wurtzite GaN (P63mc), pair made of a Mn substitutional on Ga and a N vacancy, net magnetization 3 μB (q = +2), 4 μB (q = +1) by DD-r2SCAN -> (2+/+) thermodynamic transition level above the valence band edge 0.78 eV, (2+/+) thermodynamic transition level below the conduction band edge 2.91 eV
rutile GeO2 (P42/mnm), Ge vacancy, overall spin moment 1 μB when the defect charge is -1, 2 μB when it is -2, metastable arrangement when it is -1 by DFT (r2SCAN) (remark: may be a broken-symmetry spin state; this method missed its lab check) -> (-/2-) thermodynamic transition level above the valence band edge 0.53 eV, (-/2-) thermodynamic transition level below the conduction band edge 1.97 eV
HfZrO4 (Pc), C substitutional on O, O site, 2 Hf + 2 Zr neighbours at a mean 2.19 Å, net moment 0 μB at charge +2 and 1 μB at charge +1, metastable form at charge +2 by hybrid DFT (HSE06) (remark: one charge is never the lowest (negative U)) -> (2+/+) thermodynamic transition level above the valence band edge 2.75 eV, (2+/+) thermodynamic transition level below the conduction band edge 2.87 eV
BiSbTe3 (P2/m), Si interstitial, ordered phase of the alloy by DD-RSH-CAM + a hydrogenic model with r2SCAN's band mass (remark: an unsure finite-size correction; a lower state may be missing; spin-orbit coupling matters here, and is left out; not converged with the cell's size; this method missed its lab check) -> (2+/+) thermodynamic transition level above the valence band edge 0.47 eV, (2+/+) thermodynamic transition level below the conduction band edge 0.00 eV, (+/0) thermodynamic transition level above the valence band edge 0.47 eV, donor ionization energy (+/0) 0.00 eV
adjacent Re_Mo–O_Se complex in free-standing monolayer 2H-MoSe2 by hybrid DFT (HSE06) (remark: such values missed their lab check) -> (+/0) thermodynamic transition level above the valence band edge 1.13 eV, donor ionization energy (+/0) 0.85 eV, (+1/0) charge transition level relative to the vacuum level -4.59 eV, acceptor ionization energy (0/-) 2.04 eV, (0/-) thermodynamic transition level below the conduction band edge -0.06 eV, (0/-1) charge transition level relative to the vacuum level -3.68 eV
MgZn7Se8 (F-43m), Er substitutional on Mg, ordered phase of the alloy by r2SCAN with HSE06 band edges + a hydrogenic model with r2SCAN's band mass (remark: the host's gap may be too narrow; this method missed its lab check; 4f levels left out) -> (+/0) thermodynamic transition level above the valence band edge 2.47 eV, donor ionization energy (+/0) 0.02 eV
diamond cubic Si, pair made of S at a substitutional site and an O interstitial, most stable geometry for each charge state by DD-r2SCAN -> (+/0) thermodynamic transition level above the valence band edge 0.82 eV, pressure coefficient of the (+1/0) charge transition level with respect to the valence band edge -55 meV/GPa, d(E_C − E_T)/dp, +1/0 level 38 meV/GPa
periclase (MgO), Pt substitutional on Mg, net magnetization 0 μB (q = +2), 1 μB (q = +1) by DFT (r2SCAN) (remark: this method missed its lab check) -> (2+/+) thermodynamic transition level above the valence band edge 1.97 eV, (2+/+) thermodynamic transition level below the conduction band edge 3.72 eV
monoclinic ZrO2, pair made of a Si substitutional on Zr and a Ti substitutional on Zr, most stable geometry for each charge state by DFT (r2SCAN) (remark: not checked against measurements) -> acceptor ionization energy (0/-) 3.24 eV, pressure coefficient of the (0/-1) charge transition level with respect to the valence band edge 21 meV/GPa, d(E_C − E_T)/dp, 0/-1 level -20 meV/GPa
corundum (Al2O3), pair made of a Ca substitutional on Al and a Hf substitutional on Al, most stable geometry for each charge state by DD-r2SCAN (remark: not checked against measurements) -> (+/0) thermodynamic transition level above the valence band edge 1.64 eV, pressure coefficient of the (+1/0) charge transition level with respect to the valence band edge -3 meV/GPa, d(E_C − E_T)/dp, +1/0 level 54 meV/GPa
4H-SiC (P63mc), P on Si's site next to a vacancy of Si, in its lowest form at each charge by DFT (r2SCAN) (remark: not checked against measurements) -> (-/2-) thermodynamic transition level above the valence band edge 2.00 eV, pressure coefficient of the (-1/-2) charge transition level with respect to the valence band edge 6 meV/GPa, d(E_C − E_T)/dp, -1/-2 level -4 meV/GPa
InAlP2 (P-4m2), Sb on P's site by r2SCAN with HSE06 band edges (remark: not converged with the cell's size) -> (+/0) thermodynamic transition level above the valence band edge 0.12 eV, donor ionization energy (+/0) 2.15 eV